{"compound": "RuTi", "space_group": "Pm-3m", "system": "Rh diffusion by exchange with a vacancy, starting from Rh_Ti + V_Ti, lowest-energy pair with Rh moved to the Ru site", "method": "r2SCAN", "Bader charge of Rh (at the transition state) [e]": -0.53, "magnetic moment of Rh (at the transition state) [μB]": 0, "relaxation volume (at the transition state) [Å³]": -2.0, "shortest Rh-Ru distance (at the transition state) [Å]": 2.68, "shortest Rh-Ti distance (at the transition state) [Å]": 2.87}